Computed values

| formula | symmetry | theory | result |
|---|---|---|---|
| hexagonal InZr4C2Se | P-6m2, no. 187 | GGA-PBEsol | lowest zone-center optical phonon frequency (negative if imaginary) 73.71 cm^-1; phonon contribution to the basal-plane electrical resistivity at 300 K 14.09 micro-ohm cm; phonon-limited resistivity along the c axis at 300 K 36.54 micro-ohm cm; λ 0.148; conduction-electron mean free path at 300 K 16.77 nm |
| tetragonal Pt5AlP | P4/mmm, no. 123 | r²SCAN+SOC | average DOS within approximately ±0.2 eV of the Fermi level 0.145 states/eV per atom |